DFT results

At the HISS + one-dimensional multiphonon theory with HSE06 coupling level, a vacancy of N next to interstitial H in wurtzite GaN (space group P63mc) (net spin 0 μB at charge +2 and 1 μB at charge +1) (remark: one charge is never the lowest (negative U); one vibration describes it poorly; from an extrapolated curve; near or past the s-wave limit, so it only shows fast capture; such values missed their lab check badly, and real capture can be far faster) shows a direct nonradiative multiphonon electron capture cross section at room temperature, initial charge state +2 of 2e-12 cm².

According to HISS + one-dimensional multiphonon theory with HSE06 coupling, Ir_Ga in monoclinic InGaZnO4 (space group P2/m) (ordered-cation model, N↑ − N↓ equivalent to 1 μB at q = +1 and 2 μB at q = 0) (remark: such values missed their lab check badly, and real capture can be far faster) has a direct nonradiative multiphonon electron capture cross section at room temperature, initial charge state +1 of 7.8e-14 cm².

At the r2SCAN + one-dimensional multiphonon theory with HSE06 coupling level, B_Si in 4H-SiC (space group P6_3mc) (at the h site of Si, total magnetic moment 1 μ_B for q = 0 and 0 μ_B for q = -1) (remark: such values missed their lab check badly, and real capture can be far faster) shows a direct nonradiative multiphonon electron capture cross section at room temperature, initial charge state 0 of 1.9e-22 cm².

At the r2SCAN + one-dimensional multiphonon theory with HSE06 coupling level, the Se_Si–O_i complex in Si (net spin moment: 0 μB for charge +2, 1 μB for charge +1) (remark: other routes probably dominate; such values missed their lab check badly, and real capture can be far faster) shows a direct MPE hole capture cross section at room temperature (initial charge +1) of 8.5e-20 cm².